Computed values

## CHCHCHCHC on Al/Cu-terminated θ-CuAl₂(101)
rev-vdW-DF2 results
shortest C–Al bond length between adsorbate and surface: 1.97 Å
shortest C–Cu bond length between adsorbate and surface: 2.13 Å
length of the longest C-C bond within the adsorbed species: 1.46 Å
longest carbon-hydrogen bond length in the adsorbate: 1.11 Å

## the reaction MoBr4* → MoBr3* + Br* on Mo(110) precovered with 10.7 CO per nm², 1.12 nm² cell
harmonic transition-state theory on optB88-vdW//rev-vdW-DF2 results
remark: the same calculation in rev-vdW-DF2 missed its lab check on clean surfaces' barriers; it may split as it lands; a ligand has nearly left the adsorbed molecule; may be too fast, as any rise to the separated fragments isn't counted
base-10 logarithm of the forward reaction rate constant in s⁻¹ at 200 °C: 8.2
base-10 logarithm of the forward reaction rate constant in s⁻¹ at 300 °C: 9.0
base-10 logarithm of the forward reaction rate constant in s⁻¹ at 400 °C: 9.5